First-principles data

When an ordered monolayer of the phosphonic acid C6H7O3P (R-PO(OH)2 → RPO3H* + ½ H2, R = phenyl) on bare tetragonal W2N(001), of the β-Mo2N type (Γ = 3.64 molecules nm⁻², 2/cell) is calculated with r²SCAN+rVV10 on rev-vdW-DF2 geometries (remark: this kind of calculation missed its lab check; such changes were mostly too negative), the coating-induced work function change is -1.61 eV. When Mg substituting for Ge in alpha-quartz germanium(IV) oxide (total magnetic moment 1 μB for q = -1 and 0 μB for q = -2) is calculated with r²SCAN (remark: such energies were too low in their lab check), the vertical optical emission energy, conduction band to defect, charge -1 before capture is 1.13 eV, the vertical optical ionization energy, electron to the conduction band, initial charge state -2 is 2.72 eV, the vertical emission energy for radiative hole capture at charge state -2 is 1.50 eV and the vertical absorption energy for exciting a valence band electron to the defect at charge -1 is 3.08 eV.